Crystal & Symmetry & Theory & Remark & Energy of mixing from Ti5Mo3 and Ti5Re3 in the Pmm2 structure [meV/atom] \\
\hline
Ti$_{5}$ReMo$_{2}$ & Pmm2, no. 25 & LDA & doubtful: it includes the strain energy of another functional's geometry & 1.822 \\